MACE-MPA-0 (machine-learned potential) predicts that neutral H in an interstitial position (H_i) in HZO (I41/a) (24-atom host supercell, chemical potentials taken from the elemental phases) has an energy of formation of 0.69 eV.
DFT-PBEsol gives a neutral vacancy on the Zn sublattice (V_Zn) (14-fold site) in TaCu2Zn3 intermetallic (P4/mmm) (cell size N_atoms = 24) an electronic density of states near the Fermi level (within about 0.4 eV) of 0.395 states/eV per atom.
DFT (r2SCAN) predicts that the calcium iron iridium phosphide CaFeIrP2 (I-4m2) has a lattice parameter a of 3.916 angstrom and a c lattice constant of 9.827 angstrom.
DFT (r2SCAN) gives WMo intermetallic (R3) a lattice parameter a of 7.130 angstrom and a c lattice constant of 8.728 angstrom.
hybrid DFT (HSE06) predicts that a (10-10) slab of rubidium sodium iridium bromide Rb2NaIrBr6 (P-3m1) (t_film = 12.7 Å) has an E_surf of 0.08 J/m^2.
hybrid DFT (HSE06) predicts that a (001) slab of scandium chromium telluride ScCr2Te4 (C2/m) (t_film = 12.2 Å) (remark: doubtful: this k-mesh is coarse for a metal) has an E_vac − E_F of 5.06 eV.
optPBE-vdW predicts that a neutral La vacancy in La2NiIn10 (I4/mmm) (26-atom cell, from the pure elements) (remark: doubtful: it includes the strain energy of another functional's geometry) has an energy of formation of 1.87 eV.
PET-OMat-S (machine-learned potential) predicts that the zirconium niobium chromium carbide ZrNb2CrC4 (R3m) has a heat of formation of -0.42 eV per atom.
DFT (r2SCAN) predicts that a neutral Pd-on-Au antisite in PdAu2Ag5 (Pbam) (32-atom cell) has an electronic density of states near the Fermi level (within about 0.4 eV) of 0.270 states/eV per atom.
LAK predicts that the lithium calcium bromide Li2CaBr4 (C2/m) (remark: doubtful: it includes the strain energy of another functional's geometry) has a heat of formation of -2.10 eV per atom.
EAM (force field) gives Pd2Ni3 intermetallic (R-3m) a V/N of 12.8 Å3/atom.
r2SCAN+D3(BJ)-ATM gives the (11-20) surface of YCuSi (P63/mmc) (6.1 Å film) an E_surf of 1.98 J/m^2.